Computed values

With r2SCAN on HSE06 geometries, we obtain for nitrogen incorporated on the oxygen sublattice neighboring an oxygen-site vacancy (NO–VO) in rutile germanium oxide (space group P42/mnm) (charge +2, spin 1/2, about C2v symmetry, nucleus: Ge with 4 O at 1.76 to 1.88 Å and 1 N at 1.86 Å, 1.86 Å from the atom with the most spin, mean of 2 alike) (remark: the isotropic part lacks core polarization) an isotropic ⁷³Ge hyperfine constant of 21.1 MHz and a ⁷³Ge anisotropic hf coupling A_aniso (A∥ = A_iso + 2A_aniso) of 0.54 MHz. Calculations on the germanium self-interstitial (Ge_i) in diamond-cubic germanium (at the measured lattice, charge +1, spin 1/2, about Cs symmetry, nucleus: Ge with 4 Ge at 2.44 to 2.46 Å, 3.39 Å from the atom with the most spin, mean of 2 alike) with r2SCAN on HSE06 geometries (remark: this charge is never the stable one; the isotropic part lacks core polarization) yield an isotropic ⁷³Ge hyperfine constant of -9.97 MHz and a ⁷³Ge anisotropic hf coupling A_aniso (A∥ = A_iso + 2A_aniso) of -0.35 MHz. Calculations on a vacancy of Ge in zinc-blende SiGe (space group F-43m) (an ordered alloy, charge -1, spin 1/2, about Cs symmetry, nucleus: Ge with 4 Si at 2.40 to 2.42 Å, 6.26 Å from the atom with the most spin) with PBEsol on HSE06 geometries (remark: a lower, rearranged state exists; the state is in doubt; the ground state is unsure; the isotropic part lacks core polarization) yield an isotropic ⁷³Ge hyperfine constant of -3.22 MHz and a ⁷³Ge anisotropic hf coupling A_aniso (A∥ = A_iso + 2A_aniso) of -0.89 MHz. With DD-PBE0 on HSE06 geometries, we obtain for Ge on Si's site next to interstitial F in alpha-quartz SiO2 (space group P3221) (charge 0, spin 1/2, about C1 symmetry, nucleus: Ge with 4 O at 1.72 to 1.97 Å and 1 F at 1.82 Å, part of the defect, 1.97 Å from the atom with the most spin) (remark: HSE06, which gave the structure, may spread the hole too far; the isotropic part lacks core polarization) an isotropic ⁷³Ge hyperfine constant of 12.7 MHz and a ⁷³Ge anisotropic hf coupling A_aniso (A∥ = A_iso + 2A_aniso) of 0.63 MHz.